When antisite As on the Ga sublattice complexed with Si at the Ga position in gallium arsenide (defect charge of +1) is calculated with DFT-r2SCAN (remark: such values missed their lab check; one k-point can split like atoms by about 0.3 eV), the initial-state As 3d binding-energy shift from the perfect crystal (one atom 1.4 Å from the defect's centre) is 0.23 eV, the initial-state As 3d binding-energy shift from the perfect crystal (one atom 2.1 Å from the defect's centre) is 1.16 eV, the initial-state As 3d binding-energy shift from the perfect crystal (mean over 2 atoms 3.1 Å from the defect's centre) is 0.57 eV, the initial-state As 3d binding-energy shift from the perfect crystal (one atom 3.3 Å from the defect's centre, the lower in value of 2 sorts there) is 0.49 eV, the initial-state As 3d binding-energy shift from the perfect crystal (one atom 3.3 Å from the defect's centre, the higher in value of 2 sorts there) is 0.56 eV and the initial-state As 3d binding-energy shift from the perfect crystal (one atom 4.3 Å from the defect's centre) is 0.47 eV.